[DFT-r2SCAN] hexagonal ordered Ba₀.₅Sr₀.₅ (P6̄m2): volume = 61.2 Å³/atom
[DFT-HSE06] Y2ZnAl3 (P3m1): theoretical band gap = 0.00 eV
[LC-ωPBE] hexagonal RbCdSb (P6₃/mmc), at the lattice parameters of CsCdSb: theoretical smallest direct gap = 4.694 eV
[PET-OMAD-S (machine-learned potential)] tetragonal palladium monosilicide (P4/nmm): elastic constant C44 = 65.79 GPa, Poisson's ratio (Hill average) = 0.370
[r2SCAN+rVV10] ScCoFeGe2 (I-4m2), -1.5% biaxial strain in the (001) plane: volume = 14.3 Å³/atom
[DFT-r2SCAN] rhombohedral Mg₄S₅O₃ (R3) (remark: doubtful): mean electron effective mass = 1.77 m_e
[DFT-HSE06] hexagonal Ca₃SeC₃ (P6̄m2), ε_biax = +2% in the (0001) plane, all other strains zero: theoretical smallest direct gap = 2.647 eV, energy relative to the unstrained cell = 7.698 meV/atom, mean in-plane stress, positive in tension = 3.201 GPa
[DFT-HSE06] orthorhombic TiRu₂RhAl₂ (Cmmm), under uniaxial strain of +1.2% in the [010] direction: volume = 13.6 Å³/atom